Formula & Symmetry & Functional & Bulk modulus B$_0$ [GPa] \\
\hline
intermetallic Hf$_4$RhAu & P4/mmm & PET-MAD-S 1.6 (machine-learned potential) & 129 \\